First-principles data

* Mn$_7$OsIr$_2$Ga$_2$ (I-4m2), double counting: fixed, kelvin: 600: r²SCAN+DMFT at 600 K with a fixed double counting relative DMFT spectral weight of the magnetic ions at the poorer gap edge (taken as 0 for no gap or a gap set by a wide band) 0.00 %